{"compound": "bare Mo(110) versus methylated amorphous SiO₂ (a model of SiOCH), with 2.8 Si-CH₃ and 1.4 OH per nm²", "system": "initial uptake of bis(ethylcyclopentadienyl)ruthenium after the inhibitor butylphosphonic acid (100 Pa; a layer with a one-molecule gap in each cell wherever it stays, which leaves SiOCH with none), under 10 Pa of precursor", "method": "transition-state theory on rev-vdW-DF2//r2SCAN+rVV10 (no better than guessing on published processes)", "remark": "this method missed its lab check on sticking probabilities; first steps on ideal surfaces, not a film's selectivity; one patch of a glass that a learned potential made; the slab may have a lower form; this approach missed its lab check on selectivity; uptake on Mo(110) may be too low; uptake on SiOCH may be too high", "log10 of the uptake selectivity for Mo(110) over SiOCH (ratio of rates) at 250 °C": -24.2}